Relaxed structures from a DFT study of interstitial Mn at the Frank partial of interstitial type in Si (Fd-3m)

They can include metastable forms and reference structures, such as a clean host or a free molecule. Learned potentials proposed many of the starting structures, and made any amorphous part.

The defect in the dipole's cell (MnSi624, charge +2, net moment 3.3 μB), relaxed in r2SCAN:
625
Lattice="20.0514 -20.3168 -0.0005 20.2121 20.3168 -0.0013 0 0 15.3992" pbc="T T T"
Si 25.357 -12.398 0.023
Si 18.644 -9.761 0.018
Si 14.13 -9.142 0.002
Si 20.891 -9.02 0.039
Si 14.139 -6.755 0.042
Si 25.563 6.806 0.03
Si 18.8 9.019 0.038
Si 25.581 9.198 -0.003
Si 21.048 9.771 0.016
Si 14.337 12.392 0.02
Si 25.369 -10.055 0.059
Si 27.657 -9.534 0.101
Si 27.65 -7.153 0.114
Si 20.908 -6.673 0.078
Si 29.921 -6.593 0.123
Si 23.184 -6.001 0.098
Si 16.373 -5.891 0.067
Si 23.21 -3.634 0.136
Si 16.383 -3.513 0.117
Si 11.8 -2.808 0.12
Si 18.66 -2.737 0.127
Si 21.039 2.75 0.126
Si 27.97 3.049 0.1
Si 23.318 3.535 0.113
Si 16.455 3.603 0.139
Si 23.334 5.917 0.064
Si 16.498 5.978 0.099
Si 9.777 6.556 0.132
Si 18.777 6.668 0.077
Si 12.044 7.133 0.119
Si 12.04 9.514 0.101
Si 14.325 10.048 0.058
Si 29.943 -4.204 0.152
Si 25.491 -2.958 0.157
Si 18.709 -0.365 0.19
Si 20.983 0.378 0.189
Si 14.168 2.893 0.167
Si 9.759 4.158 0.178
Si 25.419 -0.558 0.267
Si 14.176 0.474 0.279
Si 11.915 -0.294 0.425
Si 27.684 0.005 0.406
Si 8.297 -1.337 1.471
Si 31.302 1.364 1.473
Si 6.01 -1.133 1.596
Si 33.622 1.161 1.633
Si 35.831 -1.936 1.74
Si 33.713 -1.107 1.657
Si 5.952 1.129 1.66
Si 3.841 1.959 1.74
Si 37.804 1.983 1.735
Si 22.083 18.35 1.732
Si 19.935 19.16 1.75
Si 19.739 -19.145 1.753
Si 17.561 -15.992 1.837
Si 6.382 -4.761 1.839
Si 8.501 -3.632 1.839
Si 31.208 3.709 1.817
Si 33.335 4.813 1.838
Si 22.128 16.009 1.834
Si 24.116 -16.058 1.873
Si 19.756 -15.202 1.856
Si 26.441 -13.253 1.947
Si 13.092 -13.178 1.867
Si 19.752 -12.872 1.899
Si 15.276 -12.217 1.889
Si 21.987 -12.148 1.921
Si 15.278 -9.861 1.926
Si 10.816 -9.551 1.891
Si 17.505 -9.013 1.947
Si 10.858 -7.176 1.888
Si 33.329 -4.744 1.897
Si 35.62 -4.242 1.869
Mn 28.675 1.529 1.928
Si 6.363 4.738 1.902
Si 28.86 7.259 1.882
Si 22.196 9.033 1.944
Si 28.89 9.631 1.891
Si 24.422 9.896 1.922
Si 17.706 12.152 1.919
Si 24.43 12.253 1.885
Si 19.939 12.883 1.896
Si 13.254 13.246 1.945
Si 26.611 13.23 1.864
Si 19.933 15.214 1.853
Si 28.74 -10.448 2.031
Si 22.004 -9.814 1.962
Si 24.28 -9.197 1.987
Si 31.004 -7.511 2.039
Si 24.295 -6.837 2.022
Si 17.518 -6.652 1.989
Si 26.578 -6.234 2.047
Si 12.981 -6.021 1.971
Si 19.779 -5.883 2.008
Si 12.967 -3.588 2.035
Si 19.808 -3.519 2.049
Si 15.228 -2.733 2.05
Si 24.48 2.75 2.038
Si 19.886 3.529 2.047
Si 26.718 3.698 2.018
Si 19.919 5.893 2.005
Si 26.73 6.122 1.971
Si 13.111 6.202 2.047
Si 22.18 6.671 1.984
Si 15.391 6.823 2.021
Si 8.696 7.489 2.042
Si 15.412 9.186 1.985
Si 17.687 9.816 1.96
Si 10.959 10.428 2.03
Si 26.596 -3.833 2.081
Si 28.898 -3.291 2.133
Si 22.096 -2.794 2.066
Si 22.115 -0.413 2.124
Si 17.57 0.422 2.123
Si 17.598 2.798 2.067
Si 10.793 3.154 2.137
Si 13.073 3.797 2.083
Si 15.304 -0.339 2.176
Si 24.382 0.347 2.173
Si 10.878 0.718 2.425
Si 28.833 -0.923 2.546
Si 8.825 -0.069 3.334
Si 30.858 0.049 3.367
Si 5.032 -1.923 3.543
Si 32.552 -1.605 3.588
Si 2.875 -1.156 3.647
Si 36.793 1.173 3.646
Si 7.153 1.596 3.578
Si 34.637 1.952 3.561
Si 20.753 -18.34 3.682
Si 36.835 -1.141 3.664
Si 2.84 1.157 3.666
Si 18.923 18.354 3.679
Si 20.83 -15.999 3.777
Si 23.048 -15.262 3.8
Si 16.475 -15.221 3.77
Si 16.435 -12.899 3.811
Si 23.077 -12.949 3.844
Si 18.647 -12.096 3.828
Si 11.965 -10.203 3.818
Si 9.708 -6.529 3.804
Si 5.179 -4.212 3.755
Si 9.727 -4.14 3.789
Si 32.249 -3.892 3.821
Si 7.444 3.882 3.824
Si 30.006 4.241 3.777
Si 34.518 4.245 3.758
Si 30.013 6.621 3.8
Si 32.145 7.755 3.798
Si 27.74 10.269 3.819
Si 21.051 12.112 3.824
Si 27.784 12.631 3.796
Si 23.262 12.923 3.806
Si 16.615 12.956 3.84
Si 23.223 15.245 3.765
Si 16.64 15.272 3.795
Si 18.857 16.011 3.773
Si 25.358 -12.397 3.874
Si 25.37 -10.055 3.911
Si 18.649 -9.756 3.87
Si 14.125 -9.149 3.855
Si 20.897 -9.012 3.89
Si 14.137 -6.76 3.893
Si 20.918 -6.661 3.929
Si 23.197 -5.981 3.95
Si 16.371 -5.893 3.918
Si 23.334 5.916 3.911
Si 16.498 5.978 3.949
Si 18.777 6.668 3.927
Si 25.561 6.813 3.896
Si 18.8 9.019 3.888
Si 25.579 9.202 3.855
Si 21.048 9.771 3.866
Si 14.325 10.048 3.909
Si 14.337 12.392 3.872
Si 27.658 -9.533 3.954
Si 27.653 -7.152 3.971
Si 29.926 -6.597 3.988
Si 29.943 -4.21 4.045
Si 23.234 -3.605 3.989
Si 16.381 -3.515 3.968
Si 25.521 -2.907 4.016
Si 11.8 -2.808 3.971
Si 18.659 -2.737 3.978
Si 18.708 -0.366 4.041
Si 20.982 0.377 4.041
Si 21.04 2.75 3.973
Si 14.168 2.893 4.017
Si 27.929 2.934 3.952
Si 23.321 3.532 3.958
Si 16.455 3.603 3.989
Si 9.759 4.158 4.028
Si 9.777 6.556 3.982
Si 12.044 7.133 3.969
Si 12.04 9.515 3.953
Si 25.504 -0.486 4.118
Si 14.175 0.474 4.129
Si 11.914 -0.294 4.276
Si 27.776 0.224 4.288
Si 8.296 -1.336 5.321
Si 31.385 1.356 5.337
Si 6.009 -1.133 5.446
Si 33.739 -1.113 5.518
Si 5.951 1.129 5.51
Si 33.673 1.15 5.466
Si 19.737 -19.145 5.602
Si 35.847 -1.949 5.593
Si 3.84 1.959 5.59
Si 37.801 1.984 5.583
Si 22.082 18.351 5.581
Si 19.933 19.16 5.6
Si 24.117 -16.058 5.723
Si 17.563 -15.992 5.689
Si 19.758 -15.2 5.707
Si 13.088 -13.194 5.721
Si 19.755 -12.869 5.749
Si 15.27 -12.223 5.74
Si 10.811 -9.561 5.742
Si 10.856 -7.183 5.738
Si 6.381 -4.759 5.691
Si 35.626 -4.251 5.72
Si 8.501 -3.63 5.69
Si 31.194 3.66 5.684
Si 33.312 4.795 5.689
Si 28.845 7.229 5.737
Si 28.888 9.609 5.74
Si 24.428 12.255 5.737
Si 19.939 12.882 5.746
Si 26.61 13.232 5.716
Si 19.933 15.214 5.703
Si 22.127 16.01 5.684
Si 26.442 -13.253 5.798
Si 21.989 -12.144 5.771
Si 15.276 -9.866 5.777
Si 22.009 -9.809 5.812
Si 24.285 -9.186 5.837
Si 17.503 -9.014 5.798
Si 17.518 -6.653 5.839
Si 12.979 -6.025 5.821
Si 33.331 -4.74 5.752
Si 6.363 4.738 5.752
Si 26.728 6.056 5.811
Si 22.182 6.669 5.834
Si 22.196 9.032 5.794
Si 15.412 9.186 5.836
Si 17.687 9.816 5.81
Si 24.42 9.899 5.776
Si 17.705 12.152 5.768
Si 13.255 13.249 5.797
Si 28.741 -10.448 5.882
Si 31.005 -7.514 5.899
Si 24.305 -6.823 5.871
Si 26.587 -6.21 5.896
Si 19.78 -5.882 5.858
Si 26.621 -3.802 5.932
Si 12.967 -3.59 5.886
Si 19.81 -3.519 5.899
Si 22.098 -2.792 5.917
Si 15.227 -2.734 5.9
Si 24.468 2.74 5.888
Si 17.599 2.798 5.916
Si 19.888 3.529 5.896
Si 26.726 3.607 5.893
Si 13.074 3.796 5.933
Si 19.92 5.893 5.855
Si 13.111 6.202 5.897
Si 15.392 6.823 5.871
Si 8.697 7.489 5.893
Si 10.96 10.426 5.885
Si 28.901 -3.166 5.984
Si 22.124 -0.415 5.97
Si 15.304 -0.34 6.026
Si 24.392 0.344 6.021
Si 17.57 0.422 5.973
Si 10.793 3.154 5.987
Si 28.829 -0.726 6.3
Si 10.877 0.718 6.275
Si 8.823 -0.067 7.184
Si 30.869 0.081 7.203
Si 5.03 -1.92 7.393
Si 32.537 -1.588 7.435
Si 7.15 1.596 7.429
Si 34.648 1.944 7.411
Si 20.75 -18.34 7.531
Si 2.873 -1.155 7.497
Si 36.84 -1.142 7.517
Si 2.837 1.158 7.515
Si 36.802 1.172 7.502
Si 18.926 18.352 7.531
Si 20.831 -15.998 7.627
Si 16.469 -15.223 7.617
Si 5.177 -4.209 7.605
Si 9.726 -4.142 7.638
Si 29.969 4.178 7.632
Si 34.512 4.237 7.605
Si 29.993 6.57 7.65
Si 32.126 7.732 7.646
Si 27.784 12.625 7.644
Si 23.221 15.247 7.615
Si 16.643 15.268 7.648
Si 18.859 16.01 7.624
Si 23.049 -15.261 7.65
Si 16.434 -12.901 7.66
Si 23.078 -12.947 7.693
Si 25.359 -12.394 7.723
Si 18.647 -12.095 7.677
Si 11.958 -10.221 7.667
Si 18.65 -9.755 7.719
Si 14.118 -9.157 7.704
Si 20.898 -9.009 7.74
Si 14.134 -6.766 7.742
Si 9.707 -6.532 7.652
Si 32.249 -3.877 7.67
Si 7.443 3.881 7.674
Si 25.567 6.788 7.737
Si 18.8 9.019 7.738
Si 25.583 9.185 7.698
Si 21.048 9.769 7.716
Si 27.74 10.26 7.665
Si 21.05 12.111 7.674
Si 14.338 12.393 7.723
Si 23.26 12.926 7.657
Si 16.617 12.953 7.691
Si 25.373 -10.051 7.759
Si 27.659 -9.526 7.802
Si 27.654 -7.144 7.817
Si 20.921 -6.659 7.778
Si 29.92 -6.567 7.83
Si 23.2 -5.974 7.799
Si 16.369 -5.896 7.767
Si 23.242 -3.598 7.838
Si 16.381 -3.517 7.817
Si 11.799 -2.809 7.82
Si 18.659 -2.738 7.827
Si 21.042 2.748 7.824
Si 27.909 2.823 7.819
Si 23.321 3.53 7.813
Si 16.456 3.602 7.839
Si 23.334 5.912 7.761
Si 16.499 5.977 7.799
Si 9.777 6.555 7.832
Si 18.778 6.667 7.777
Si 12.045 7.131 7.82
Si 12.041 9.512 7.804
Si 14.325 10.049 7.759
Si 29.937 -4.167 7.876
Si 25.528 -2.891 7.864
Si 18.71 -0.367 7.889
Si 20.986 0.376 7.888
Si 14.169 2.892 7.867
Si 9.759 4.158 7.878
Si 25.52 -0.469 7.975
Si 14.175 0.473 7.978
Si 11.914 -0.295 8.125
Si 27.778 0.303 8.132
Si 8.296 -1.336 9.17
Si 31.383 1.361 9.187
Si 6.008 -1.133 9.296
Si 33.669 1.151 9.314
Si 35.841 -1.948 9.443
Si 33.732 -1.112 9.366
Si 5.947 1.129 9.361
Si 3.836 1.958 9.442
Si 37.805 1.983 9.438
Si 22.082 18.351 9.433
Si 19.739 -19.145 9.455
Si 17.562 -15.992 9.536
Si 6.381 -4.76 9.538
Si 8.5 -3.63 9.538
Si 31.193 3.661 9.533
Si 33.31 4.794 9.537
Si 22.127 16.011 9.534
Si 19.933 19.161 9.452
Si 24.117 -16.059 9.572
Si 19.757 -15.2 9.555
Si 26.442 -13.252 9.647
Si 13.085 -13.197 9.566
Si 19.756 -12.87 9.598
Si 15.268 -12.224 9.587
Si 21.99 -12.144 9.62
Si 15.275 -9.867 9.625
Si 10.809 -9.564 9.589
Si 17.503 -9.015 9.646
Si 10.856 -7.185 9.586
Si 33.33 -4.736 9.598
Si 35.625 -4.25 9.569
Si 6.363 4.739 9.602
Si 28.841 7.223 9.582
Si 22.197 9.03 9.643
Si 28.888 9.604 9.587
Si 24.422 9.893 9.619
Si 17.706 12.151 9.619
Si 24.429 12.251 9.583
Si 19.94 12.882 9.596
Si 26.609 13.232 9.562
Si 13.254 13.253 9.645
Si 19.934 15.213 9.553
Si 28.74 -10.447 9.729
Si 22.01 -9.809 9.661
Si 24.285 -9.186 9.685
Si 31.003 -7.505 9.736
Si 24.306 -6.823 9.72
Si 17.518 -6.654 9.687
Si 26.587 -6.209 9.744
Si 12.978 -6.026 9.67
Si 19.78 -5.882 9.706
Si 12.966 -3.591 9.734
Si 19.81 -3.519 9.747
Si 15.227 -2.735 9.748
Si 24.474 2.746 9.746
Si 19.89 3.528 9.747
Si 26.731 3.611 9.729
Si 19.92 5.892 9.705
Si 26.724 6.052 9.667
Si 13.112 6.2 9.747
Si 22.183 6.667 9.685
Si 15.392 6.822 9.721
Si 8.696 7.49 9.741
Si 15.413 9.185 9.686
Si 17.687 9.815 9.66
Si 10.958 10.432 9.728
Si 26.622 -3.801 9.778
Si 28.9 -3.158 9.832
Si 22.098 -2.79 9.764
Si 22.123 -0.414 9.82
Si 17.57 0.421 9.821
Si 17.6 2.797 9.766
Si 10.793 3.153 9.837
Si 13.074 3.796 9.783
Si 15.303 -0.34 9.875
Si 24.388 0.349 9.87
Si 28.812 -0.716 10.13
Si 10.877 0.718 10.124
Si 8.824 -0.068 11.033
Si 30.855 0.087 11.048
Si 5.031 -1.922 11.243
Si 32.525 -1.583 11.283
Si 2.874 -1.155 11.348
Si 7.152 1.596 11.277
Si 34.642 1.945 11.262
Si 20.745 -18.341 11.388
Si 36.835 -1.142 11.367
Si 2.834 1.158 11.369
Si 36.796 1.172 11.353
Si 18.922 18.353 11.382
Si 20.829 -15.999 11.476
Si 23.048 -15.262 11.499
Si 16.471 -15.222 11.465
Si 16.435 -12.9 11.506
Si 23.077 -12.949 11.542
Si 18.647 -12.096 11.525
Si 11.958 -10.219 11.514
Si 9.707 -6.53 11.499
Si 5.178 -4.211 11.454
Si 9.726 -4.141 11.486
Si 32.249 -3.875 11.518
Si 7.443 3.882 11.523
Si 29.97 4.182 11.478
Si 34.515 4.239 11.451
Si 29.993 6.575 11.496
Si 32.127 7.735 11.491
Si 25.581 9.192 11.547
Si 27.738 10.267 11.508
Si 21.051 12.111 11.524
Si 27.783 12.629 11.49
Si 23.262 12.923 11.504
Si 16.616 12.954 11.541
Si 23.222 15.245 11.464
Si 16.642 15.269 11.496
Si 18.858 16.01 11.474
Si 25.358 -12.396 11.572
Si 25.371 -10.053 11.608
Si 18.649 -9.756 11.567
Si 27.658 -9.53 11.65
Si 14.119 -9.157 11.551
Si 20.897 -9.011 11.588
Si 14.134 -6.766 11.591
Si 20.919 -6.66 11.627
Si 23.198 -5.977 11.647
Si 16.368 -5.896 11.615
Si 23.335 5.912 11.615
Si 16.499 5.977 11.649
Si 18.778 6.667 11.627
Si 25.564 6.8 11.583
Si 18.801 9.019 11.588
Si 12.04 9.514 11.649
Si 21.048 9.77 11.565
Si 14.324 10.049 11.608
Si 14.337 12.394 11.57
Si 27.652 -7.149 11.663
Si 29.92 -6.578 11.673
Si 29.939 -4.184 11.709
Si 23.238 -3.602 11.686
Si 16.38 -3.517 11.666
Si 25.524 -2.898 11.71
Si 11.799 -2.808 11.669
Si 18.657 -2.739 11.675
Si 18.706 -0.367 11.738
Si 20.98 0.376 11.735
Si 21.043 2.748 11.677
Si 27.908 2.826 11.662
Si 14.169 2.892 11.717
Si 23.324 3.529 11.668
Si 16.456 3.602 11.688
Si 9.759 4.158 11.728
Si 9.777 6.556 11.681
Si 12.044 7.133 11.668
Si 25.512 -0.477 11.82
Si 14.176 0.473 11.828
Si 11.915 -0.294 11.974
Si 27.765 0.297 11.974
Si 8.297 -1.336 13.02
Si 31.367 1.371 13.039
Si 6.01 -1.133 13.146
Si 33.722 -1.11 13.213
Si 5.952 1.129 13.209
Si 33.654 1.154 13.163
Si 19.727 -19.145 13.311
Si 35.833 -1.946 13.292
Si 3.841 1.959 13.29
Si 37.788 1.982 13.295
Si 22.082 18.351 13.283
Si 19.933 19.16 13.301
Si 24.116 -16.058 13.422
Si 17.561 -15.992 13.384
Si 19.757 -15.202 13.404
Si 13.092 -13.188 13.41
Si 19.753 -12.871 13.447
Si 15.273 -12.221 13.434
Si 10.811 -9.557 13.436
Si 10.856 -7.18 13.434
Si 6.382 -4.761 13.388
Si 33.33 -4.738 13.444
Si 35.624 -4.249 13.418
Si 8.501 -3.631 13.388
Si 31.199 3.682 13.379
Si 33.318 4.802 13.382
Si 28.843 7.243 13.424
Si 28.885 9.618 13.431
Si 24.429 12.253 13.433
Si 19.94 12.882 13.445
Si 26.611 13.231 13.412
Si 19.933 15.214 13.403
Si 22.127 16.009 13.384
Si 26.441 -13.253 13.496
Si 21.988 -12.147 13.47
Si 15.276 -9.864 13.473
Si 22.006 -9.812 13.51
Si 24.283 -9.192 13.534
Si 17.503 -9.014 13.495
Si 17.517 -6.654 13.536
Si 12.979 -6.023 13.519
Si 6.362 4.738 13.451
Si 26.725 6.069 13.51
Si 22.181 6.67 13.534
Si 22.197 9.032 13.493
Si 15.412 9.185 13.534
Si 17.687 9.816 13.51
Si 24.421 9.897 13.468
Si 17.706 12.152 13.469
Si 13.253 13.251 13.494
Si 28.74 -10.448 13.579
Si 31.003 -7.512 13.582
Si 24.3 -6.831 13.568
Si 26.583 -6.222 13.591
Si 19.778 -5.884 13.555
Si 26.615 -3.818 13.62
Si 12.967 -3.589 13.584
Si 19.806 -3.521 13.596
Si 22.092 -2.797 13.612
Si 15.228 -2.734 13.599
Si 24.478 2.74 13.605
Si 17.599 2.798 13.616
Si 19.887 3.529 13.596
Si 26.733 3.631 13.561
Si 13.074 3.797 13.632
Si 19.92 5.893 13.555
Si 13.111 6.202 13.596
Si 15.392 6.823 13.57
Si 8.696 7.489 13.591
Si 10.959 10.428 13.577
Si 28.903 -3.201 13.663
Si 22.11 -0.418 13.667
Si 15.304 -0.34 13.725
Si 24.373 0.337 13.709
Si 17.571 0.422 13.672
Si 10.793 3.153 13.686
Si 28.819 -0.777 13.942
Si 10.878 0.718 13.974
Si 8.825 -0.069 14.883
Si 30.835 0.064 14.879
Si 5.032 -1.923 15.093
Si 32.518 -1.592 15.13
Si 7.153 1.596 15.128
Si 34.61 1.948 15.12
Si 20.753 -18.34 15.232
Si 2.876 -1.156 15.197
Si 36.834 -1.141 15.214
Si 2.84 1.157 15.215
Si 36.773 1.173 15.214
Si 18.922 18.354 15.231
Si 20.829 -15.999 15.326
Si 23.047 -15.262 15.35
Si 16.473 -15.223 15.315
Si 5.179 -4.212 15.304
Si 9.727 -4.141 15.336
Si 34.516 4.244 15.298
Si 30.019 4.315 15.316
Si 30.031 6.668 15.34
Si 32.159 7.778 15.339
Si 27.784 12.63 15.342
Si 23.223 15.245 15.314
Si 16.639 15.272 15.348
Si 18.857 16.011 15.324
Si 16.432 -12.901 15.357
Si 23.076 -12.949 15.392
Si 18.644 -12.099 15.376
Si 11.971 -10.188 15.364
Si 9.708 -6.53 15.35
Si 32.251 -3.885 15.368
Si 7.443 3.881 15.373
Si 27.741 10.266 15.36
Si 21.051 12.112 15.374
Si 23.262 12.924 15.355
Si 16.615 12.957 15.391
